First-principles data

MgHfZn4 [P6/mmm, #191] by r2SCAN -> D(E_F) 0.27 per eV per atom